Simulation summary

- triclinic ordered BaSe₁.₅S₀.₅ (No. 1): r2SCAN + SOC (remark: The undoped crystal's own electrons and holes change the coefficient by 10 μV/K or more up to 10¹⁹ per cm³ at 900 K, and the second set's often at heavier doping and lower temperature too. Those values, of which some even have their sign reversed, hang on the gap, and on giving electrons and holes the same relaxation time. r2SCAN usually makes a gap too narrow. HSE06 gives these bands a gap of 1.67 eV) intrinsic thermopower along the third most conductive direction at 600 K 316 μV/K, intrinsic thermopower along the third most conductive direction at 900 K 344 μV/K
- monoclinic TlSbP₂S₆ (No. 4): r2SCAN + SOC S (undoped, 900 K) 12 μV/K
- AuSb2S2 (P21/m): HSE06 + SOC S (undoped, 600 K) 4 μV/K
- orthorhombic BaCuScSe₃ (No. 63): HSE06 + SOC S (undoped, 600 K) -50 μV/K
- rhombohedral Bi₃AsTe₆ (No. 160): r2SCAN + SOC (remark: The undoped crystal's own electrons and holes change the coefficient by 10 μV/K or more up to 10¹⁹ per cm³ at 300 K, up to 10²⁰ at 600 K and up to 10²⁰ at 900 K, and the second set's often at heavier doping and lower temperature too. Those values, of which some even have their sign reversed, hang on the gap, and on giving electrons and holes the same relaxation time. r2SCAN usually makes a gap too narrow. HSE06 gives these bands a gap of 0.07 eV) S (undoped, 600 K) 7 μV/K, S (undoped, 900 K) -11 μV/K
- triclinic ZnAl₂B₂₈ (No. 1): r2SCAN + SOC (remark: The undoped crystal's own electrons and holes change the coefficient by 10 μV/K or more up to 10¹⁹ per cm³ at 900 K, and the second set's often at heavier doping and lower temperature too. Those values hang on the gap, and on giving electrons and holes the same relaxation time. r2SCAN usually makes a gap too narrow. HSE06 gives these bands a gap of 1.27 eV) intrinsic Seebeck coefficient along the direction of highest electrical conductivity at 600 K 11 μV/K, intrinsic Seebeck coefficient along the direction of highest electrical conductivity at 900 K -3 μV/K
- monoclinic CuSnSbSe₃ (No. 11): r2SCAN + SOC (remark: The undoped crystal's own electrons and holes change the coefficient by 10 μV/K or more up to 10¹⁹ per cm³ at 600 K and up to 10²⁰ at 900 K, and the second set's often at heavier doping and lower temperature too. Those values, of which some even have their sign reversed, hang on the gap, and on giving electrons and holes the same relaxation time. r2SCAN usually makes a gap too narrow. HSE06 gives these bands a gap of 0.66 eV) intrinsic thermopower along the third most conductive direction at 300 K -191 μV/K
- rhombohedral SnSb₂Te₄ (No. 166): r2SCAN + SOC (remark: The undoped crystal's own electrons and holes change the coefficient by 10 μV/K or more up to 10¹⁸ per cm³ at 300 K, up to 10¹⁹ at 600 K and up to 10²⁰ at 900 K, and the second set's often at heavier doping and lower temperature too. Those values hang on the gap, and on giving electrons and holes the same relaxation time. r2SCAN usually makes a gap too narrow. HSE06 gives these bands a gap of 0.12 eV) thermopower S (undoped, a direction, 300 K) 9 μV/K, thermopower S (undoped, a direction, 600 K) 62 μV/K, thermopower S (undoped, a direction, 900 K) 49 μV/K, Seebeck coefficient Sc of the undoped material at 600 K 320 μV/K, Seebeck coefficient Sc of the undoped material at 900 K 220 μV/K
- Zr3N4 (Pnma): HSE06 + SOC thermopower S (undoped, a direction, 900 K) 1131 μV/K, Sb (undoped, 900 K) -412 μV/K, Seebeck coefficient Sc of the undoped material at 900 K 271 μV/K
- monoclinic Ba₂SiP₂ (No. 14): r2SCAN + SOC (remark: The undoped crystal's own electrons and holes change the coefficient by 10 μV/K or more up to 10¹⁸ per cm³ at 600 K and up to 10¹⁹ at 900 K, and the second set's often at heavier doping and lower temperature too. Those values, of which some even have their sign reversed, hang on the gap, and on giving electrons and holes the same relaxation time. r2SCAN usually makes a gap too narrow. HSE06 gives these bands a gap of 0.80 eV) intrinsic thermopower along the third most conductive direction at 900 K 16 μV/K
- orthorhombic NbNiB₂ (No. 62): r2SCAN + SOC (remark: The undoped crystal's own electrons and holes change the coefficient by 10 μV/K or more up to 10²¹ per cm³ at 300 K, up to 10²¹ at 600 K and up to 10²¹ at 900 K, and the second set's often at heavier doping and lower temperature too. Those values, of which some even have their sign reversed, hang on the overlap, and on giving electrons and holes the same relaxation time. r2SCAN can close a real gap) Seebeck coefficient Sc of the undoped material at 300 K -2 μV/K
- monoclinic Ba₂Bi₂S₅ (No. 12): HSE06 + SOC intrinsic Seebeck coefficient along the direction of highest electrical conductivity at 600 K 70 μV/K
- tetragonal BaAl₂Te₄ (No. 125): HSE06 + SOC S (undoped, 900 K) -576 μV/K
- monoclinic AsS₂ (No. 4): HSE06 + SOC intrinsic Seebeck coefficient along the direction of highest electrical conductivity at 900 K -539 μV/K, Seebeck coefficient α without doping (second most conductive axis, T = 900 K) 194 μV/K, intrinsic thermopower along the third most conductive direction at 900 K -100 μV/K
- monoclinic ZnSiP (No. 12): HSE06 + SOC intrinsic Seebeck coefficient along the direction of highest electrical conductivity at 300 K -8 μV/K
- hexagonal Sc₂O₂Se (No. 194): HSE06 + SOC thermopower S (undoped, a direction, 900 K) 228 μV/K, Seebeck coefficient Sc of the undoped material at 900 K -1020 μV/K
- FeOCl-type ZrNI: HSE06 + SOC S (undoped, 900 K) -106 μV/K
- rhombohedral PbSnTe₂ (No. 160): r2SCAN + SOC (remark: The undoped crystal's own electrons and holes change the coefficient by 10 μV/K or more up to 10¹⁹ per cm³ at 300 K, up to 10²⁰ at 600 K and up to 10²⁰ at 900 K, and the second set's often at heavier doping and lower temperature too. Those values, of which some even have their sign reversed, hang on the gap, and on giving electrons and holes the same relaxation time. r2SCAN usually makes a gap too narrow. HSE06 gives these bands a gap of 0.16 eV) thermopower S (undoped, a direction, 900 K) -6 μV/K
- tetragonal Ag₃AsSe₄ (No. 121): HSE06 + SOC thermopower S (undoped, a direction, 300 K) -743 μV/K, thermopower S (undoped, a direction, 600 K) -348 μV/K, thermopower S (undoped, a direction, 900 K) -224 μV/K, Seebeck coefficient Sc of the undoped material at 300 K -692 μV/K, Seebeck coefficient Sc of the undoped material at 600 K -328 μV/K, Seebeck coefficient Sc of the undoped material at 900 K -198 μV/K
- tetragonal BaHfOS₂ (No. 123): HSE06 + SOC S (undoped, 900 K) -619 μV/K
- orthorhombic LaTe₂ (No. 28): r2SCAN + SOC (remark: The undoped crystal's own electrons and holes change the coefficient by 10 μV/K or more up to 10²⁰ per cm³ at 300 K, up to 10²⁰ at 600 K and up to 10²⁰ at 900 K, and the second set's often at heavier doping and lower temperature too. Those values hang on the overlap, and on giving electrons and holes the same relaxation time. r2SCAN can close a real gap. HSE06 gives these bands no gap) Sb (undoped, 600 K) 37 μV/K, Sb (undoped, 900 K) 33 μV/K
- tetragonal HfGeTe (No. 129): HSE06 + SOC S (undoped, 300 K) -2 μV/K, S (undoped, 600 K) -4 μV/K, S (undoped, 900 K) -1 μV/K
- YbB6 (Pm-3m): HSE06 + SOC S (undoped, 300 K) -38 μV/K, S (undoped, 600 K) -54 μV/K, S (undoped, 900 K) -74 μV/K
- monoclinic Ba₂ZnBiAs (No. 11): HSE06 + SOC Seebeck coefficient α without doping (second most conductive axis, T = 300 K) -18 μV/K
- hexagonal SrIn₂N₂ (No. 194): HSE06 + SOC Seebeck coefficient Sc of the undoped material at 900 K -152 μV/K
- Co2PdNb4Se12 (C2/m): r2SCAN + SOC (remark: The undoped crystal's own electrons and holes change the coefficient by 10 μV/K or more up to 10²⁰ per cm³ at 300 K, up to 10²¹ at 600 K and up to 10²¹ at 900 K, and the second set's often at heavier doping and lower temperature too. Those values, of which some even have their sign reversed, hang on the overlap, and on giving electrons and holes the same relaxation time. r2SCAN can close a real gap) intrinsic Seebeck coefficient along the direction of highest electrical conductivity at 900 K -14 μV/K, Seebeck coefficient α without doping (second most conductive axis, T = 300 K) -16 μV/K, Seebeck coefficient α without doping (second most conductive axis, T = 600 K) 22 μV/K, Seebeck coefficient α without doping (second most conductive axis, T = 900 K) 55 μV/K
- Ba2MgAs2 (Cmc21): HSE06 + SOC thermopower S (undoped, a direction, 600 K) -424 μV/K, Sb (undoped, 600 K) -114 μV/K, Seebeck coefficient Sc of the undoped material at 600 K -443 μV/K
- triclinic TeS (No. 1): r2SCAN + SOC (remark: The undoped crystal's own electrons and holes change the coefficient by 10 μV/K or more up to 10¹⁸ per cm³ at 900 K, and the second set's often at heavier doping and lower temperature too. Those values hang on the gap, and on giving electrons and holes the same relaxation time. r2SCAN usually makes a gap too narrow. HSE06 gives these bands a gap of 1.33 eV) intrinsic thermopower along the third most conductive direction at 900 K -47 μV/K
- W3MoTe2Se6 (P-6m2): HSE06 + SOC Seebeck coefficient Sc of the undoped material at 600 K -1066 μV/K, Seebeck coefficient Sc of the undoped material at 900 K -798 μV/K
- tetragonal HfSiTe (No. 129): HSE06 + SOC thermopower S (undoped, a direction, 300 K) -1 μV/K, thermopower S (undoped, a direction, 900 K) -2 μV/K
- monoclinic Ba₂GeP₂ (No. 14): r2SCAN + SOC (remark: The undoped crystal's own electrons and holes change the coefficient by 10 μV/K or more up to 10¹⁸ per cm³ at 600 K and up to 10¹⁹ at 900 K, and the second set's often at heavier doping and lower temperature too. Those values, of which some even have their sign reversed, hang on the gap, and on giving electrons and holes the same relaxation time. r2SCAN usually makes a gap too narrow. HSE06 gives these bands a gap of 0.94 eV) S (undoped, 300 K) -431 μV/K
- orthorhombic ScNiSi₃ (No. 65): r2SCAN + SOC (remark: The undoped crystal's own electrons and holes change the coefficient by 10 μV/K or more up to 10²¹ per cm³ at 300 K, up to 10²¹ at 600 K and up to 10²¹ at 900 K, and the second set's often at heavier doping and lower temperature too. Those values hang on the overlap, and on giving electrons and holes the same relaxation time) Seebeck coefficient Sc of the undoped material at 300 K 1 μV/K, Seebeck coefficient Sc of the undoped material at 600 K 4 μV/K